Simulation summary

compound  symmetry  system  method  γ_surf [J/m2]
orthorhombic In3Nb12Ta(011) surface  Pmmm, #47  -  r2SCAN meta-GGA  2.19
tetragonal Dy2O2Pb(103) surface  I4/mmm, #139  -  r2SCAN meta-GGA  0.83
tetragonal Ga4HoTi2(112) surface  I4/mmm, #139  -  r2SCAN meta-GGA  1.47
trigonal Bi4Mg5Sr(10-12) surface  P-3m1, #164  -  r2SCAN+rVV10  0.48
hexagonal Co3GaNb2(10-12) surface  P6_3/mmc, #194  -  r2SCAN meta-GGA  2.54
rhombohedral Ca4S3Te(11-20) surface  R3m, #160  -  r2SCAN+rVV10  0.54
NbWNi6  Pmm2  (021) surface, no spin  r2SCAN meta-GGA  2.65
triclinic MoO12Se3Y2(001) surface  P-1, #2  -  r2SCAN+rVV10  0.53